DFT results

We ran r2SCAN ΔSCF on r2SCAN+rVV10 geometries on a surface Ta atom (bonded to 5 N, and to N of the adsorbate; 0.6 Å below the adsorbate-free surface's top heavy atom) beside reacted N2O (split into N2 (on Ta) and O (on Ta)) on clean, distorted cubic TaN(100) surface (coverage 0.65 per nm²) (remark: its lab check passed, but had no case like this; the thin slab distorts; the surface is metastable, as it has a lower form; the slab is probably too thin, so it may be 0.4 eV off; other products may be lower) and found that its core-level Ta 4f7/2 binding-energy shift (relative to the substrate's own line) is -0.21 eV, its initial-state part of the Ta 4f7/2 shift (relative to the substrate's own line) is -0.33 eV and its final-state (screening) part of the Ta 4f7/2 shift (relative to the substrate's own line) is 0.12 eV.
When a Ta atom (bonded to 5 N, and to N of the surface) of intact adsorbed Ta(NMe2)5 on bare TiN(100) (coverage 0.86 per nm²) is calculated with PBEsol ΔSCF on r2SCAN+rVV10 geometries (remark: not checked against measurements; less sure for a transition metal in a compound), the core-level Ta 4f7/2 binding-energy shift (relative to Ta bonded to 5 N in gaseous Ta(NMe2)5, after adding the adsorbate-free surface's work function) is -1.85 eV.
We ran r2SCAN ΔSCF on r2SCAN+rVV10 geometries on a Ta atom (bonded to 5 F, and to O of the surface) of intact adsorbed TaF5 on O(2×2)/Ru(0001) surface with hcp-site O at 1/4 ML coverage (coverage 0.99 per nm²) (remark: not checked against measurements; less sure for a transition metal in a compound) and found that its core-level Ta 4f7/2 binding-energy shift (relative to Ta bonded to 5 F in gaseous TaF5, after adding the adsorbate-free surface's work function) is -4.17 eV, its initial-state part of the Ta 4f7/2 shift (relative to Ta bonded to 5 F in gaseous TaF5, after adding the adsorbate-free surface's work function) is -0.64 eV and its final-state (screening) part of the Ta 4f7/2 shift (relative to Ta bonded to 5 F in gaseous TaF5, after adding the adsorbate-free surface's work function) is -3.53 eV.
We ran PBEsol ΔSCF on r2SCAN+rVV10 geometries on a Ta atom (bonded to 5 Cl, and to O of the surface) of intact adsorbed TaCl5 on amorphous SiO2 with 4.1 Si-CH3 per nm² (coverage 0.69 per nm²) (remark: not checked against measurements; one small patch, and a learned potential made the glass; less sure for a transition metal in a compound) and found that its core-level Ta 4f7/2 binding-energy shift (relative to Ta bonded to 5 Cl in gaseous TaCl5) is -1.47 eV.
We ran HSE06 ΔSCF on r2SCAN+rVV10 geometries on a Ta atom (bonded to 5 Cl, and to O of the surface) of intact adsorbed TaCl5 on dimerized Si(100) (2×1) fully covered by OH/H pairs, one per dimer, with the OH groups in line along one side of the row (coverage 0.85 per nm²) (remark: not checked against measurements; less sure, as electrons probably drifted into a level that the hole pulls down; less sure for a transition metal in a compound) and found that its core-level Ta 4f7/2 binding-energy shift (relative to Ta bonded to 5 Cl in gaseous TaCl5) is -2.65 eV.
We ran HSE06 ΔSCF on r2SCAN+rVV10 geometries on a Ta atom (bonded to 5 Cl, and to 3 O of the surface) of intact adsorbed TaCl5 on bare (0001) surface of α-Al2O3 (coverage 0.73 per nm²) (remark: not checked against measurements; less sure, as electrons probably drifted into a level that the hole pulls down; less sure for a transition metal in a compound) and found that its core-level Ta 4f7/2 binding-energy shift (relative to Ta bonded to 5 Cl in gaseous TaCl5) is -1.36 eV.
We ran PBEsol ΔSCF on r2SCAN+rVV10 geometries on a Ta atom (in Cl4H5HfN3Ta; bonded to 2 N and 4 Cl) of the adsorbed product of the step Hf-N-H* + TaCl5 → Hf-N-TaCl4* + HCl (earlier: HfCl4 binds at N-H and loses Cl as HCl, then NH3 replaces the grafted group's Cl with NH2, releasing HCl (three times)) on Si3N4(0001) (β phase, NH2: 6.0 nm⁻², NH: 6.0 nm⁻²) (coverage 0.67 per nm²) (remark: not checked against measurements; the product may have lower forms; less sure for a transition metal in a compound) and found that its core-level Ta 4f7/2 binding-energy shift (relative to Ta bonded to 5 Cl in gaseous TaCl5) is -4.39 eV.
When a Ta atom (bonded to 5 N, and to 2 Al of the surface) of intact adsorbed Ta(NMe2)5 on bare (110) face of RuAl (coverage 1.00 per nm²) is calculated with PBEsol ΔSCF on r2SCAN+rVV10 geometries (remark: not checked against measurements; at best metastable, as a reacted form is lower; less sure for a transition metal in a compound), the core-level Ta 4f7/2 binding-energy shift (relative to Ta bonded to 5 N in gaseous Ta(NMe2)5, after adding the adsorbate-free surface's work function) is -0.05 eV.